First-principles data

Crystal; Space group; System; Functional; Remark; Distance from the Sn atom to its nearest neighbour, Ru (charge -2) [Å]; Displacement of the Sn atom from the lattice site (charge -2) [Å]
FeSi-type RuSi; P213; Sn on Si's site; DD-RSH-CAM; this charge state isn't settled; 2.54; 0.01